## Ca2MnAlO5 (Ima2), (010) surface
DFT (r2SCAN) results
specific surface energy: 1.38 J/m²

## triclinic AuSc3O6 (gold scandium oxide) (P-1)
DFT (r2SCAN) results
density ρ: 6.20 g/cm^3
energy above the convex hull of competing phases: 20 meV per atom
cohesive energy per atom: 6.17 eV atom⁻¹

## orthorhombic Tb4GeSi3 (Pmm2)
DFT (r2SCAN) results
heat of formation: -0.92 eV atom⁻¹

## B27 TiSi(001) surface
DFT (r2SCAN) results
specific surface energy: 2.00 J/m²

## GeSeS (P21/c), (100) surface
r2SCAN+rVV10 results
specific surface energy: 0.13 J/m²

## PrFeCo4 (P-6m2)
DFT (r2SCAN) results
heat of formation: -0.01 eV atom⁻¹

## triclinic VS2I2(1-10) surface (P-1)
r2SCAN+D4 results
specific surface energy: 0.17 J/m²

## tetragonal Bi2OSe2 (P4/nmm)
r2SCAN+D4 results
exfoliation energy normalised by in-plane area: 30.2 meV Å⁻²
exfoliation energy per unit area without the van der Waals term: 16.36 meV Å⁻²

## WO3 (P21/c), interstitial H
a hydrogen-like model (on r2SCAN's band mass) results
remark: a hydrogen-like estimate
donor level below the CBM: 0.02 eV
deepest defect level measured from the nearest band edge: 0.02 eV

## tetragonal In2TeS2 (I41md)
HSEsol results
net magnetic moment μ: 0.00 μ_B/atom

## monoclinic MgZn2S3 (magnesium zinc sulfide) (Cc), (101) face
DFT (r2SCAN) results
specific surface energy: 0.59 J/m²

## hexagonal Mg13Ag3 intermetallic (P-6m2), (111) face
DFT (r2SCAN) results
specific surface energy: 0.79 J/m²

## CaLa2TiO6 (P21/c)
r2SCAN+rVV10 results
net magnetic moment μ: 0.00 μ_B/atom

## monoclinic SrRhBi intermetallic (P21/c)
DFT (r2SCAN) results
heat of formation: -0.64 eV atom⁻¹

## hexagonal Co2Al5 intermetallic (P63/mmc), Ne in an interstitial position (Ne(i))
DFT (r2SCAN) results
binding energy of a single interstitial Ne atom: -4.70 eV
ΔV on adding one Ne atom: 15.2 Å³
change in total magnetic moment of the cell on adding one Ne atom: 0.00 μ_B

## cubic BiPdSe (bismuth palladium selenide) (P213), (100) face
the study of adsorption in HSE06+D4 (starting from r2SCAN's structures) results
HSE06-D4 adsorption energy of OH: 0.59 eV
ΔE_O* (HSE06+D4): 2.12 eV
E_ads(O) − E_ads(OH) (HSE06+D4): 1.53 eV

## BiIn2Te3 (Immm), (001) surface
r2SCAN+rVV10 results
specific surface energy: 0.37 J/m²

## ZnSc2O4 (Fd-3m), interstitial H
r2SCAN, against HSE06's band edges results
donor level below the CBM: 0.85 eV
deepest defect level measured from the nearest band edge: 0.85 eV
acceptor energy level EA measured from the top of the valence band: 4.04 eV
defect formation energy of the +1 hydrogen interstitial at the valence band edge with respect to gaseous H2: -1.65 eV

## hexagonal Y3Rh2In3 intermetallic (P-62m), (11-21) face
DFT (r2SCAN) results
specific surface energy: 1.08 J/m²

## Mn2RhTe6 (P-31m)
DFT (r2SCAN) results
density ρ: 6.77 g/cm^3
energy above the convex hull of competing phases: 27 meV per atom
cohesive energy per atom: 3.24 eV atom⁻¹
D(EF): 0.27 per eV per atom

## In2GeSe (I-42d), I on Se's site
a hydrogen-like model (on r2SCAN's band mass) results
remark: a hydrogen-like estimate
depth of the defect donor level from the conduction band edge (HSE06 hybrid functional): 0.00 eV
HSE06 depth of the defect's deepest level from the nearer band edge: 0.00 eV

## orthorhombic Y3AlSe6 (yttrium aluminum selenide) (Cmc21)
DFT (r2SCAN) results
density ρ: 4.88 g/cm^3
energy above the convex hull of competing phases: 12 meV per atom
cohesive energy per atom: 5.00 eV atom⁻¹

## rhombohedral Pt2Au3 intermetallic (R-3m)
DFT (r2SCAN) results
bulk modulus B: 199 GPa

## rhombohedral BiZn2FeTi2P6O24 (R3)
r2SCAN+U results
remark: the magnetic order is undecided
net magnetic moment μ: 0.14 μ_B/atom